Crystal; Space group; Case; measured; Theory; Remark; Electron effective mass [electron masses]
ordered In0.5Al0.5S; C2/c, monoclinic; -; -; DFT (r2SCAN); -; 0.21
Ga3In3S2Te4; Cm, monoclinic; -; -; rev-vdW-DF2; -; 0.26
GaInCaTe4; I-4, tetragonal; -; -; DFT (LDA); -; 0.22
MgMoN2; P63/mmc; +1.5% biaxial strain in the (0001) plane; -; DFT (LDA); -; 0.57
RbGeCl3; Amm2; -; -; DFT (r2SCAN); -; 0.22
tetragonal zircon VBiO4; I4_1/amd, tetragonal; biaxially strained by -0.8% in the (100) plane; -; DFT (r2SCAN); doubtful; 1.33
BiScS3; R3c, rhombohedral; biaxially strained by +1% in the (0001) plane; -; hybrid DFT (HSE06); doubtful; 0.60
TaAuCl6; R-3, rhombohedral; -; -; DFT (r2SCAN); -; 0.86
Cd6TiO8; Fm-3m; -; -; DFT (r2SCAN); -; 0.22
GeBi2Te4; R-3m, rhombohedral; biaxially strained by +1% in the (10-10) plane; -; hybrid DFT (HSE06); -; 0.12
α-GaAgO2; -; -; -; TASK; -; 0.38
Sr2Ca4SeTe5; C2/m; +2% uniaxial strain along [010], other dimensions held; -; DFT (PBEsol); doubtful; 0.35
LuCaNaH6; P-6, hexagonal; biaxially strained by +0.8% in the (11-20) plane; -; DFT (r2SCAN); -; 1.04
CClN; Pmmn, orthorhombic; at p = 4.5 GPa; -; DFT (r2SCAN); -; 0.75
In2Si2O7; P21/m; +1.5% uniaxial strain along [100], other dimensions held; -; DFT (r2SCAN); -; 0.34
AgLa5Se8; I-4, tetragonal; -; -; BEEF-vdW; -; 1.03
pyrochlore Sn2La2O7; -; uniaxially strained by -1% along [001]; -; DFT (r2SCAN); -; 0.36
fcc Ar; Fm-3m; at 6 GPa; Ar (solid, Fm-3m) at ambient pressure: electron mass 0.45 m_e (from Wannier series of CH3I impurity, impurity exciton spectra); sX-LDA; -; 0.45
tetragonal TiCaO3; -; uniaxially strained by +1.6% along [100]; -; hybrid DFT (HSE06); doubtful; 0.81
Ga2CaSr2P4; P1, triclinic; uniaxially strained by +1% along [100]; -; DFT (r2SCAN); -; 0.43
Cd2Zn4S5Te; P3; -; -; DFT (PBEsol); -; 0.14
AgRaSF; P4/nmm, tetragonal; uniaxially strained by +1.5% along [001]; -; mBJ; -; 0.43
In2Te2S3; C2/m, monoclinic; -; -; HSE06+D3; -; 0.18
C4MnNS5; C2/c, monoclinic; -; -; hybrid DFT (HSE06); -; 2.00